When the intermediate in the aqueous cleavage of the Si-H bond of SiH(SiH3)2-H (a cluster model of silicon) by HF (6 further explicit waters, etchant at 1 mol/L, associative path; at this point: adduct) is calculated with B3LYP-D4/C-PCM, the d(Si–H) for the bond to the leaving group is 1.595 angstrom, the d(Si–F) of the new bond is 1.890 angstrom and the entering group–reaction centre–leaving group bond angle is 179 deg.

When the gas-phase ligand exchange SiH2I2 + Al(N(CH3)2)3 → SiHI2N(CH3)2 + AlH(N(CH3)2)2 is calculated with ωB97X-D3(BJ), the bond length r(Si–H) (reactant 1, reacting bond) is 1.48 angstrom, the Mayer bond order of the reacting Si-H bond in the first reactant is 0.94, the Hirshfeld charge q_Si in reactant 1 is 0.24 e, the separation between the Al and N atoms of the second reactant's reacting bond is 1.78 angstrom, the second-reactant Mayer bond order for the Al–N bond that undergoes reaction is 1.11 and the Hirshfeld charge on Al in the second reactant is 0.58 e.

When the second transition state in the aqueous cleavage of the Si-H bond of Si(SiH3)3-H (a cluster model of silicon) by OH⁻ (6 further explicit waters, etchant at 1 mol/L, associative path; at this point: Si-H breaks and H transfer) is calculated with B3LYP-D4/C-PCM, the d(Si–H) for the bond to the leaving group is 2.392 angstrom and the magnitude of the unstable-mode frequency is 925 cm-1.

When the second transition state in the aqueous oxidation of the Si-H bond of Si(OSiH3)2(SiH3)-H (a cluster model of silicon's native oxide) by H2O2 with HF (3 further explicit waters, etchant at 1 mol/L, its parts already together, multistep oxidation; at this point: H-O forms, Si-H breaks, O-O breaks and H transfer) is calculated with B3LYP-D4/C-PCM, the d(Si–H) for the bond to the leaving group is 1.592 angstrom and the magnitude of the unstable-mode frequency is 612 cm-1.